Calculated properties

formula  system  theory  remark  result
α-SiO2(10-10) quartz with 7.6 vicinal Si–OH per nm²  reaction O-H* + AlMe3 → O-AlMe2* + CH4 (first ligand exchange), surface supercell of 1.31 nm²  ωB97M-V//r²SCAN+rVV10  not checked against measurements  adsorption energy before reaction (negative if bound) -1.12 eV; reaction energy (from the separated reactants to the separated products) -2.77 eV; reaction energy (from the separated reactants to the adsorbed products, before desorption) -2.94 eV; desorption energy of the gaseous product 0.17 eV
H-terminated Ge(111) (one H per surface Ge atom)  etch step (*Ge)3Ge(OCH3) + H2O(g) → (*Ge)2Ge(OCH3)(OH) + *GeH (H2O breaking the Ge-Ge back bond), in-plane cell area of 1.25 nm²  r²SCAN+rVV10  not checked against measurements  adsorption energy before reaction (negative if bound) -0.35 eV; reaction energy (from the separated reactants to the product) 0.72 eV
clean GaN(000-1)-2×2 with Ga adatoms  reaction SiH2Cl2(g) → SiH2Cl* + Cl* (dissociative adsorption; SiH2Cl goes to the N rest atom and Cl to the Ga adatom) at an adatom and the nearest rest atom (bare Ga and bare N), 1.05 nm² cell  r²SCAN+rVV10  not checked against measurements  adsorption energy before reaction (negative if bound) -0.82 eV; reaction energy (from the separated reactants to the product) -3.59 eV
fluorinated α-Al2O3(0001), with 15.3 F per nm²  ligand transfer F* + CH3COCl → Cl* + CH3COF, which hands Cl to a top Al atom (originally bonded to 3 O and 3 F), 1.37 nm² cell  HSE06-D3(BJ)//r²SCAN+rVV10  not checked against measurements  adsorption energy before reaction (negative if bound) -0.33 eV; reaction energy (from the separated reactants to the separated products, in the surface's lowest form found) 0.79 eV
non-crystalline Si3N4 with surface concentrations [NH2] = 4.3 nm⁻² and [NH] = 4.3 nm⁻²  etch step (*N)3Si(NH2) + HF(g) → (*N)2SiF(NH2) + *NH (HF breaking the Si-N back bond, with a neighbouring group of the surface as the proton's relay), at the silicon atom originally bound to nitrogen at 1.72, 1.75, 1.77 and 1.77 Å, with the 1.77 Å bond being cleaved, 1.16 nm² slab model  RPBE//r²SCAN+rVV10  not checked against measurements; one patch of a glass that a learned potential made; one site of one small amorphous model; the surface is metastable, as it has a lower form  adsorption energy before reaction (negative if bound) -0.64 eV; reaction energy (from the separated reactants to the product, at the best site found) -0.64 eV
(2×1) Si(100) with H on every dimer atom, one each  etch step (*Si)SiCl3 + Cl(g) → *Si• + SiCl4(g) (Cl• breaking the last Si-Si back bond; once the site has reacted with 2 HCl), cell area 1.18 nm²  HSE06-D3(BJ)//r²SCAN+rVV10 with a CCSD(T) cluster correction  not checked against measurements; without the halogen atom's spin-orbit coupling  adsorption energy before reaction (negative if bound) -0.10 eV
hydroxylated m-HfO2(-111), OH_t = 2.3 nm⁻² and OH_br = 2.3 nm⁻² (t = terminal, br = bridging)  reaction O-H* + Mn(iPr-amd)2 → O-Mn(iPr-amd)* + HiPr-amd (first ligand exchange; iPr-amd = N,N'-diisopropylacetamidinato), surface supercell of 1.31 nm²  RPBE//r²SCAN+rVV10  not checked against measurements  adsorption energy before reaction (negative if bound) 1.68 eV; reaction energy (from the separated reactants to the separated products) 0.83 eV; reaction energy (from the separated reactants to the separated products, at the best site found) 0.80 eV; reaction energy (from the separated reactants to the adsorbed products, before desorption) 1.39 eV; desorption energy of the gaseous product -0.56 eV
HfF4 in amorphous form  ligand transfer F* + HCOOH → HCOO* + HF, which hands HCOO to a top Hf atom (originally bonded to 6 F), cell area 1.39 nm²  r²SCAN+rVV10  not checked against measurements; one site of one small amorphous model  adsorption energy before reaction (negative if bound) -1.65 eV; reaction energy (from the separated reactants to the separated products) -0.18 eV; reaction energy (from the separated reactants to the adsorbed products, before desorption) -0.55 eV; desorption energy of the gaseous product 0.37 eV; reaction energy (from the separated reactants to the separated products, in the surface's lowest form found) -0.37 eV
LiF (100) surface  ligand transfer F* + AlH(CH3)2 → H* + AlF(CH3)2, which hands H to a top Li atom (originally bonded to 5 F), cell area 1.18 nm²  rev-vdW-DF2//r²SCAN+rVV10  not checked against measurements  adsorption energy before reaction (negative if bound) -1.10 eV
bare monoclinic ZrO2(001)  etch step *Zr + *OH + HCl(g) → *Zr-Cl + H2O(g) (HCl turning OH into H2O; once the site has reacted with 1 HCl), 1.07 nm² cell  HSE06-D3(BJ)//r²SCAN+rVV10  not checked against measurements; the reference surface relaxed to a lower form; the surface is metastable, as it has a lower form  adsorption energy before reaction (negative if bound) -0.61 eV; reaction energy (from the separated reactants to the separated products) -0.25 eV; reaction energy (from the separated reactants to the adsorbed products, before desorption) -0.31 eV
Ge(001)-(2×1):H  reaction Si3H8(g) + H* → Si2H5* + SiH4(g) (exchange with a surface group; the molecule's Si atom gives one of its own H atoms to the leaving group, and takes the surface's) at a surface Sn atom next to Ge, surface supercell of 2.56 nm²  ωB97M-V//r²SCAN+rVV10 with a CCSD(T) cluster correction  not checked against measurements  adsorption energy before reaction (negative if bound) -0.61 eV; reaction energy (from the separated reactants to the separated products) -0.64 eV; reaction energy (from the separated reactants to the adsorbed products, before desorption) -0.89 eV; desorption energy of the gaseous product 0.25 eV